Na2FeO3 (space group Cc) by the RPA on the volume (on r²SCAN's orbitals) => volume by the RPA 11.56 Å³ per atom
(101) Pd2TiO6 surface (space group P2/m) by DFT (r2SCAN) => surface energy 1.19 J/m²